crystal  symmetry  case  measured  functional  remark  result
wurtzite ZnS  P63mc  +6.75% shear strain between [0001] and [11-20]  unstrained ZnS (2H, P63mc): band gap 3.91 eV (2 K, gap at Gamma)  HSE06  -  calculated bandgap 3.2 eV
Cd2Hg3Te5  R3m  -2% biaxial strain in the (0001) plane  -  optB88-vdW  -  strain energy per atom 5.616 meV per atom; mean in-plane stress σ_∥ (positive = tensile) -1.222 GPa
KHClI  Pm  -  -  LDA  without LO-TO splitting  highest optical phonon frequency at Γ 1519 cm^-1
Ti4AlN2S  P-6m2  on the lattice of Ti4AlC2S  -  HSE06  -  density of states N(E) averaged over approximately E_F ± 0.2 eV 0.417 states/eV per atom